Simulation summary

We ran r2SCAN on Be on In's site next to Si on In's site in zinc-blende InP (F-43m) (charge 0) (remark: such values missed their lab check, which had only other elements; one k-point can split like atoms by about 0.3 eV) and found that its In 3d initial-state CLS (binding-energy scale, perfect-crystal reference) of one atom at a distance of 4.6 Å from the defect centre is -0.06 eV, its initial-state contribution to the In 3d XPS binding-energy shift from the pristine crystal, averaged over 2 atoms 5.4 Å from the defect centre is -0.08 eV and its In 3d initial-state CLS (binding-energy scale, perfect-crystal reference) of one atom at a distance of 6.2 Å from the defect centre is 0.23 eV.